Calculated properties

Crystal, Space group, Theory, Excess of the least direct gap over the band gap by DD-r2SCANH [eV]
Mg3Sc2Si3O12, I-42d, DD-r2SCANH, 0.20